{"compound": "orthorhombic HfTi2O6", "space_group": "Pbcn", "method": "HSE06", "remark": "without LO-TO splitting", "highest zone-center phonon frequency [cm⁻¹]": 900}
{"compound": "alpha-Bi2O3", "space_group": "P21/c", "method": "r²SCANh", "formation energy [eV per atom]": -1.24, "expt.": "formation enthalpy = -573.9 kJ/mol, or -1.19 eV/atom"}
{"compound": "CaIn2SbAs", "space_group": "P-3m1", "system": "(0001) surface", "method": "r²SCAN+rVV10", "surface energy [J/m²]": 0.87}
{"compound": "orthorhombic ZnAlGeN3", "space_group": "C2221", "system": "temperature: 300", "method": "Boltzmann equation in the hybrid HSE06", "mean lattice thermal conductivity at 300 K by the Boltzmann equation in HSE06 [W/(m K)]": 62.16, "lattice thermal conductivity in HSE06 at 300 K in the worst direction [W/(m K)]": 56.8, "ratio of the best direction's lattice thermal conductivity to the worst's at 300 K by the Boltzmann equation in HSE06": 1.17, "mean width of the phonons, as a share of their frequency, at 300 K by the Boltzmann equation in HSE06 [%]": 0.40, "share of the lattice thermal conductivity that is tunnelling between modes at 300 K by the Boltzmann equation in HSE06 [%]": 0.55}
{"compound": "cubic La3Ag3Bi4", "space_group": "I-43d", "system": "temperature: 900, bands: hse06, carriers: holes, doping: 19", "method": "AMSET without the carriers' screening of phonons (r²SCAN's bands fitted to HSE06's, with spin-orbit coupling)", "Seebeck coefficient with 10¹⁹ holes per cm³ at 900 K by AMSET [μV/K]": 92, "peak power factor with holes at 900 K by AMSET [μW/(cm K²)]": 45.0, "peak power factor with holes at 900 K by AMSET along the best axis [μW/(cm K²)]": 45.0, "ratio of the best axis's peak power factor with holes at 900 K by AMSET to the worst axis's at that doping": 1.0, "peak figure of merit with holes at 900 K for an assumed lattice": 1.87}
{"compound": "tetragonal Na2PdH4", "space_group": "P4/mmm", "method": "HSE06", "calculated band gap [eV]": 1.33}
{"compound": "Ti2CN", "space_group": "I41/amd", "method": "r2SCAN", "phonon-limited resistivity at 300 K along the best direction in r2SCAN [μΩ cm]": 12.63, "ratio of the highest to the lowest resistivity by direction in r2SCAN": 1.70, "phonon-limited resistivity at 77 K by Ziman's formula in r2SCAN [μΩ cm]": 0.68, "rise of the phonon-limited resistivity with temperature at 300 K in r2SCAN [% per K]": 0.502, "Drude lifetime of the electrons at 300 K in r2SCAN [fs]": 10.7, "plasma energy in r2SCAN [eV]": 5.58}
{"compound": "cubic palladium(IV) oxide (PdO2)", "space_group": "Pa-3", "method": "r²SCAN+rVV10", "calculated band gap [eV]": 0.00}
{"compound": "Ge3Si3As", "space_group": "Pnma", "method": "r2SCAN", "spin polarisation of the current, negative for the minority spin [%]": 0.00, "lowest plasma frequency of any direction [eV]": 2.67, "highest plasma frequency of any direction [eV]": 3.75, "resistivity times mean free path [10⁻¹⁶ Ω m²]": 26.6, "resistivity times mean free path, along the best axis [10⁻¹⁶ Ω m²]": 23.8, "resistivity times mean free path, along the worst axis [10⁻¹⁶ Ω m²]": 31.9}
{"compound": "monoclinic InGaTeSe4", "space_group": "Cc", "method": "r2SCAN", "volume [Å³ per atom]": 30.3}
{"compound": "orthorhombic PbPtO2", "space_group": "Pccm", "method": "r²SCAN with spin-orbit coupling", "band gap by r2SCAN with spin-orbit coupling [eV]": 0.43}
{"compound": "monoclinic PbSn2GeTe4", "space_group": "Pm", "method": "r²SCAN's bands fitted to HSE06's (with spin-orbit coupling)", "band gap of the bands used, in HSE06 with spin-orbit coupling [eV]": 0.29}
{"compound": "tetragonal KCo2Sb2", "space_group": "I4/mmm", "system": "double counting: fixed, bands: r2scan, kelvin: 600, wavelength: 5000", "method": "r²SCAN+DMFT at 600 K with no U on the anions and a fixed double counting, paramagnetic, from the conductivity under 0.5 eV", "plasma energy of the conductivity under 0.5 eV by DMFT [eV]": 3.01}
{"compound": "Ru2AlGe", "space_group": "Fm-3m", "method": "r2SCAN", "volume [Å³ per atom]": 13.3}
{"compound": "cubic Ti7MnFe16Si8", "space_group": "Fm-3m", "method": "r2SCAN", "bulk modulus [GPa]": 251}
{"compound": "Al10Si2P7", "space_group": "I-4m2", "method": "r2SCAN", "bulk modulus [GPa]": 86}
{"compound": "ScVCoB6", "space_group": "P2/m", "system": "(11-5) surface, no spin", "method": "r2SCAN", "surface energy [J/m²]": 2.41}
{"compound": "PbSn2O5", "space_group": "Pbam", "method": "r2SCAN", "shear modulus [GPa]": 52, "Young's modulus [GPa]": 136}
{"compound": "orthorhombic BiCu2O4", "space_group": "Imma", "method": "r²SCAN+U", "bulk modulus [GPa]": 110}
{"compound": "Na4Cu6O5", "space_group": "P31c", "method": "r²SCAN+U", "shear modulus [GPa]": 16, "Young's modulus [GPa]": 42}
{"compound": "KScTi2O6", "space_group": "R-3", "method": "PBE0", "formation energy [eV per atom]": -3.15}
{"compound": "chalcopyrite CuBSe2", "space_group": "I-42d", "method": "HSE06", "static dielectric constant": 8.7}
{"compound": "monoclinic Tl2PdAs4Se6S2(110) surface", "space_group": "C2/m", "method": "r²SCAN+rVV10", "ionization potential [eV]": 5.39}
{"compound": "orthorhombic TaWPS", "space_group": "Pmm2", "system": "spin-orbit: if heavy", "method": "Ziman's formula (on r²SCAN's electron-phonon coupling, with PBEsol's spin-orbit correction)", "rise of the phonon-limited resistivity with temperature at 300 K in r2SCAN, with any correction for spin-orbit coupling [% per K]": 0.386}